DFT results

| crystal | symmetry | theory | remark | magnetic moment per atom [μ_B/atom] |
|---|---|---|---|---|
| ScThB2N2 | #38 | r²SCAN | - | 0.00 |
| RbTaWN4 | Pc | r²SCAN | - | 0.00 |
| BaPt3Be2 | #191 | r²SCAN | - | 0.00 |
| Rb2Hf2SnO7 | #2 | r²SCAN | - | 0.00 |
| ScRh2Al | Fm-3m | r²SCAN | - | 0.00 |
| CuTa2Se4 | #6 | GGA-PBE | - | 0.00 |
| CuCd2GaTe4 | #121 | HSE | - | 0.00 |
| VO(OH)2 | #46 | r2SCAN+D4 | - | 0.00 |
| BeGa2O4 | R-3 | r²SCAN | - | 0.00 |
| Li2FeInO4 | #25 | r²SCAN | - | 0.00 |
| K4HBr3 | #221 | r2SCAN+rVV10 | - | 0.00 |
| CsSrAsO4 | #63 | r²SCAN | - | 0.00 |
| LiMnAuTe2 | #156 | r2SCAN+rVV10 | - | 0.00 |
| Lu3FeN4 | #47 | r²SCAN | - | 0.00 |
| SrSmNiO4 | #107 | r²SCAN | 4f moments left out; the magnetic order is undecided | 0.14 |
| BeInGaF4 | #62 | r²SCAN | - | 0.00 |
| LiTaSi2O7 | #4 | r²SCAN | - | 0.00 |
| CsBr3F | #123 | optB86b-vdW | - | 0.00 |
| Ba2Mg17 | R-3m | r²SCAN | - | 0.00 |
| RbBiO3 | #221 | r²SCAN | - | 0.00 |
| LiAgSnS3 | #9 | r2SCAN+rVV10 | - | 0.00 |
| CaCu3Zn2 | #191 | GGA-PBEsol | - | 0.00 |
| GdReH4 | #63 | r²SCAN | - | 0.00 |
| monoclinic CoSb2 | - | r²SCAN | - | 0.00 |
| FeGeO3 | #2 | r²SCAN | - | 0.80 |
| MnCuSb | F-43m | r²SCAN | - | 0.00 |
| Bi2SnTe2 | I4/mmm | r²SCAN | - | 0.00 |
| BaSn3 | #194 | GGA-PBE | - | 0.00 |
| Li2BaSnSe4 | #121 | r2SCAN+rVV10 | - | 0.00 |
| K4Lu3SbSe8 | #166 | r2SCAN+rVV10 | - | 0.00 |
| Sc2SCl2 | #164 | r2SCAN+rVV10 | - | 0.00 |
| Sc2ZrS4 | Cmmm | r²SCAN | - | 0.00 |